Simulation summary

[r²SCAN] Heusler Cu2HfAl in Fm-3m, (111) surface: surface energy = 2.0 J/m2
[r²SCAN] Y3Pd2Au3 in P-62m, (11-20) surface: surface energy = 1.2 J/m2
[r²SCAN] Th2Tl(312) in I4/mcm, #140: surface energy = 1.1 J/m2
[r²SCAN] BaMg5Ga2(130) in Immm, #71: surface energy = 0.8 J/m2
[r²SCAN] Ag16Mg8Ge7O28(CO4) in I-4, #82, (101) surface (remark: may be polar): surface energy = 0.9 J/m2
[r²SCAN] BaCa23Ti4O32(001) in Cmmm, #65: surface energy = 0.6 J/m2
[r2SCAN+U+rVV10] CuGeO3 in P-1, (-111) surface: surface energy = 1.3 J/m2
[r²SCAN] PrMg2Ni7Al2(01-15) in R-3m, #166, nonmagnetic calculation: surface energy = 1.6 J/m2